Simulation summary

When TiSn₇O₁₆ [Immm, No. 71] (temperature: 300) is calculated with Boltzmann equation in PBEsol, the directionally averaged lattice thermal conductivity κl at room temperature from the phonon BTE with PBEsol force constants is 19.39 W/m-K, the lattice thermal conductivity along the least conductive direction at room temperature (BTE, PBEsol) is 17.52 W/m-K, the κL,max/κL,min at room temperature from the PBEsol phonon BTE is 1.18 and the mean frequency-normalised phonon broadening at room temperature from Boltzmann transport with the PBEsol functional is 1.16 %.
When the (001) surface of BaZr2O5 [Cmcm] is calculated with DFT (r2SCAN), the surface energy per unit area is 0.99 J/m^2.
We ran hybrid DFT (HSE06) on wurtzstannite Cu₂HgGeS₄ and found that its E_f is -0.41 eV per atom.
When Ca₂AlF₇ [Pnma, No. 62] is calculated with r2SCAN+rVV10, the E_f is -4.13 eV per atom.
We ran DFT (r2SCAN) on Ba₂AuScO₄ [P4/mmm, No. 123] and found that its calculated band gap Eg is 2.23 eV.
We ran DFT (r2SCAN) on Ho₂Pt₂Cd₃ [Cmmm, No. 65] and found that its E_f is -0.82 eV per atom.
We ran DFT (r2SCAN) on CaSe2 [P4/nmm] and found that its E_f is -1.30 eV per atom.
When Ba₂MnO₃ [C2/c, No. 15] is calculated with DFT (r2SCAN), the net magnetization is 0.00 μB per atom.
When Nd₃GaO₆ [Cmc2₁, No. 36] is calculated with r2SCANh (remark: 4f moments left out), the net magnetization is 0.00 μB per atom.
We ran DFT (r2SCAN) on BaGd2S4 [Pnma] and found that its crystallographic density Dx is 5.21 g/cm3, its decomposition energy (negative if stable) is -64 meV atom⁻¹ and its E_coh is 5.57 eV per atom. Experimentally, BaGd2S4 (Pnma) has a density of 5.19 g/cm³ (CaFe2O4 type, X-ray density).
We ran DFT (r2SCAN) on TiNb₄In [C2/m, No. 12] and found that its shear modulus is 49 GPa and its Young's modulus (Y) is 132 GPa.
We ran r2SCAN+DMFT at 600 K with a fixed double counting on Nd₂CoN₃ [Immm, No. 71] and found that its relative change in resistivity for a tenfold reduction in the assumed scattering rate is 40 %, its thermoelectric power factor S²σ of the paramagnetic phase at 600 K from DMFT is 5.7 μW/(cm K²) and its paramagnetic DMFT electronic thermal conductivity at 600 K is 5.0 W/m-K.
When Hf2S [Pnnm] is calculated with DFT (r2SCAN), the cell volume per atom is 17.9 A^3/atom.
When AsTeS2 [P1] is calculated with r2SCAN+rVV10, the E_f is -0.04 eV per atom.
We ran AMSET in r2SCAN on ScAlCO [P63mc] (temperature: 300, carriers: holes, doping: 19) and found that its AMSET-calculated hole mobility μh at room temperature is 88 cm2/V·s, its p-type Seebeck coefficient S (10¹⁹ cm⁻³, 300 K, AMSET) is 334 μV K⁻¹ and its AMSET power factor S²σ at optimal hole doping at room temperature is 26.5 μW/(cm K²).
When Y₂PdSe [R3̄m, No. 166] is calculated with r2SCAN+rVV10, the a-axis plasma frequency is 3.21 eV, the ħω_p,b is 3.21 eV, the plasma frequency along the c axis is 3.43 eV and the ħω_p (largest principal component) is 3.43 eV.